{"formula": "aqueous [HfCl(OH)5]²⁻", "case": "octahedral, singlet", "xc": "ωB97M-V/SMD//B3LYP-D4 with no outer waters", "Wiberg bond order of the Hf–Cl bond": 0.46, "lowest Hf–OH WBI": 0.64, "Hf–OH Wiberg bond order (highest value)": 0.72}
{"formula": "[HfCl(H2O)7]³⁺ in aqueous solution", "case": "dodecahedral, singlet", "xc": "ωB97M-V/SMD//B3LYP-D4 with no outer waters", "Wiberg bond order of the Hf–Cl bond": 0.81, "lowest Wiberg index between hafnium and an aqua ligand": 0.36, "largest Hf–O(water) Wiberg bond index": 0.44}